{"formula": "Zn₂In₂Bi", "sg": "P4/mbm, #127", "xc": "DFT-r2SCAN", "formation energy [eV atom⁻¹]": 0.12}
{"formula": "Sr₃InGaSn₂", "sg": "Imm2, #44", "xc": "DFT-r2SCAN", "formation energy [eV atom⁻¹]": -0.70}
{"formula": "CrVO4", "sg": "P2/c", "xc": "r2SCAN+U", "formation energy [eV atom⁻¹]": -2.32}
{"formula": "Tl₂TcI₄Cl₂", "sg": "C2/m, #12", "xc": "r2SCAN+rVV10", "formation energy [eV atom⁻¹]": -0.72}
{"formula": "RbVO₂(IO₃)₂", "sg": "P1̄, #2", "xc": "DFT-r2SCAN", "formation energy [eV atom⁻¹]": -1.22}
{"formula": "Eu₆IO₁₂", "sg": "R3̄, #148", "xc": "DFT-r2SCAN", "formation energy [eV atom⁻¹]": -2.66}
{"formula": "YSc2CuAl3Ge2", "sg": "Amm2", "xc": "DFT-r2SCAN", "formation energy [eV atom⁻¹]": -0.69}
{"formula": "Fe2Co3", "sg": "R-3m", "xc": "DFT-r2SCAN", "formation energy [eV atom⁻¹]": -0.15}